Calculated properties

YSc₂N₃ (space group P2₁/m) by DFT (r2SCAN) -> formation energy -2.07 eV/atom